formula, space group, system, theory, remark, result
amorphous Ga-Zn-O with Ga:Zn = 1:5, -, "Ga atom (neighbours O at 1.81, 1.86, 1.91, 2.07 and 2.15 Å; nearest metal Ga at 2.79 Å; 2.67 Å from the defect) at interstitial H (charge +1; as a hydroxyl; nearest metals Zn at 2.5 Å, Zn at 2.5 Å, Ga at 2.7 Å, Zn at 2.9 Å and Zn at 3.3 Å)", HSE06 ΔSCF on r2SCAN geometries, "not checked against measurements; a learned potential made the glass; without the cell's charged background, about 0.2 eV higher per unit of positive charge", ΔBE(Ga 2p) relative to the Ga mean in the defect-free film 0.61 eV
theta-alumina, -, "Hf(Al)-Si(Al) associate, +1 charge state, S = 1/2, on a 4-fold coordinated Al site (mean Al–O distance 1.77 Å) and a 6-fold one (mean Al–O distance 1.93 Å), near-Cs symmetry", DD-PBE0 on HSE06 geometries, this charge is never the stable one, total net spin on aluminum atoms 0.20 electrons; total net spin on hafnium atoms 0.44 electrons; total net spin on oxygen atoms 0.35 electrons; total net spin on silicon atoms 0.00 electrons
reaction Mo(CH2CHCH2)Cp(CO)2* → Mo(CH2CHCH2)Cp(CO)* + CO* on Mo(321) precovered with 10.8 H per nm², -, in-plane cell area 1.67 nm², harmonic transition-state theory on r2SCAN+rVV10//rev-vdW-DF2, "the same calculation in rev-vdW-DF2 missed its lab check on clean surfaces' barriers; the saddle has no imaginary mode on a rigid slab; may be too fast, as any rise to the separated fragments isn't counted", "log10 of the reactive uptake coefficient at 300 °C, excluding site blocking by the layer 0.0"
"hydroxylated α-cristobalite SiO2(101) (single silanols, 4.9 OH/nm²)", -, "band of the bend of OH bonded to Si (mixed with the Si-O stretch of OH bonded to Si; one mode per cell) at the reacting site before the step O-Hf(OMe)3* + H2S → O-Hf(OMe)2(SH)* + MeOH (earlier: Hf(OMe)4 monomer binds at O-H and loses OMe as MeOH), in-plane cell area of 1.6 nm²", r2SCAN+rVV10, not checked against measurements, IR intensity per cell with the field normal to the surface 51 km/mol
hydroxylated m-HfO2(-111) (2.3 terminal OH and 2.3 μ-OH per nm²), -, "band of the bend of OH bonded to two Hf (the 3rd highest in wavenumber of 3 such; one mode per cell) at the reacting site before the step O-H* + HfCp2Cl2 → O-Hf(C5H5)2Cl* + HCl, in-plane cell area of 1.3 nm²", rev-vdW-DF2, "not checked against measurements; other bonds also changed, which the equation doesn't show; less sure, as it couples to atoms that were held", IR intensity per cell with the field normal to the surface 36 km/mol
bare anatase TiO2(101), -, "recoil ejection of O from the surface, individual trajectory of oxygen recoiling perpendicularly outward from the very top of the slab, initial kinetic energy 9.947 eV, 2 O–Ti bonds to the surface, 0 K, 1.16 nm² cell", r2SCAN molecular dynamics, -, site-projected magnetic moment of the O (atomic spheres) at 5.09 fs 0.00 Bohr magnetons; site-projected magnetic moment of the O (atomic spheres) at 11.2 fs 0.59 Bohr magnetons; site-projected magnetic moment of the O (atomic spheres) at 18.98 fs 0.89 Bohr magnetons; site-projected magnetic moment of the O (atomic spheres) at 26.69 fs 1.08 Bohr magnetons; site-projected magnetic moment of the O (atomic spheres) at 37.64 fs 1.20 Bohr magnetons; site-projected magnetic moment of the O (atomic spheres) at 52.86 fs 1.30 Bohr magnetons
wurtzite AlN, P63mc, "Li on Al's site next to a vacancy of N, charge +2, spin 1/2, about Cs symmetry, nucleus: N with 3 Al at 1.82 to 1.85 Å and 1 Li at 1.86 Å, 3.31 Å from the atom with the most spin, mean of 2 alike", PBEsol on HSE06 geometries, -, isotropic ¹⁴N hfcc 3.52 MHz; ¹⁴N anisotropic hyperfine constant b (A∥ = a + 2b) 4.68 MHz; CQ(¹⁴N) -0.57 MHz; net spin within the atom's Voronoi cell 0.097 electrons
added Zn atom in a-MgSiO3, -, electron chemical potential at midgap, r2SCAN+rVV10 on r2SCAN geometries, not checked against measurements; a learned potential made the glass, most stable charge state 2 e
sulfur-doped 2H-MoSe2 (P63/mmc) at a doping level of 6.7×10²⁰ atoms/cm³ (2.08% Se-site substitution), -, "bulk layered material, ordered neutral dopants, lattice constants fixed at pristine r2SCAN+rVV10 values, SOC neglected", TASK on r2SCAN+rVV10 geometries, not checked against measurements, "conduction electron group velocity as a fraction of the undoped band's at the filling level for one electron per dopant atom, corrected for folding by the dopant superlattice 1; retained spectral weight (unfolded conduction band, at the level for 1 electron/dopant) 94 %; S contribution to the conduction band at the energy reached by filling it with one electron per dopant 0.4 %; projected weight of the undoped conduction band on the atom to be replaced, at the level one electron per dopant would reach 0.5 %"
amorphous InGaZnO_x (In/Ga/Zn molar ratio 2/1/3), -, "O atom (bonded to 1 In and 3 Zn; 2.86 Å from the defect) at an O vacancy (charge +2; the missing O was bonded to 1 In, 1 Ga and 2 Zn; nearest metals Zn at 2.1 Å, Zn at 2.3 Å, In at 2.4 Å, Ga at 2.4 Å and Zn at 3.3 Å)", r2SCAN, such values missed their lab check; a learned potential made the glass, ¹⁷O quadrupole coupling constant (C_Q) 2.24 MHz; EFG asymmetry parameter η 0.51
parallel GaSe bilayer in AbbA AbbA stacking, -, "+4% equibiaxial strain, bottom-up stacking notation, uppercase anions", HSE06-D3(BJ) on r2SCAN+rVV10 geometries, "not checked against measurements; sensitive to the layer spacing, which this method didn't relax", stacking energy relative to AbbA BccB 122.43 meV per unit cell
N substituting for O near the interface of Al2O3 on Al0.25Ga0.75N(0001), -, "2.9 Å into amorphous Al2O3 from interface 2 (N face, (000-1), of Al0.25Ga0.75N), site bonded to 3 Al", HSE06, one site in one model; includes a wider rearrangement of the stack; not converged with the cell's size; its depth differs with its charge; this method missed its lab check, "+3/+2 CTL relative to the Al0.25Ga0.75N VBM 0.49 eV; distance below the Al0.25Ga0.75N CBM of the Fermi level at which charge states +3 and +2 have equal formation energy 3.23 eV; defect level (+3/+2) above EV of a-Al2O3 1.29 eV; EC − Et (+3/+2, a-Al2O3) 4.15 eV"